Computed values

## the gas-phase reaction PdMe2(PMe3)2 → PdMe(PMe3)2 + Me
PBE0-D3(BJ) results
interatomic distance from palladium to the carbon atom of the leaving ligand in the reactant: 2.091 Å
total WMBO to the leaving ligand: 0.55
relaxed force constant of the breaking bond: 180 N/m
Q_Bader(L), L = leaving ligand, reactant geometry: -0.30 e
De to unrelaxed fragments: 290 kJ/mol

## gas-phase reaction PdMe2(tmeda) → PdMe(tmeda) + Me, tmeda: tetramethylethylenediamine
PBE0-D3(BJ) results
interatomic distance from palladium to the carbon atom of the leaving ligand in the reactant: 2.015 Å
total WMBO to the leaving ligand: 0.73
relaxed force constant of the breaking bond: 221 N/m
Q_Bader(L), L = leaving ligand, reactant geometry: -0.27 e
De to unrelaxed fragments: 307 kJ/mol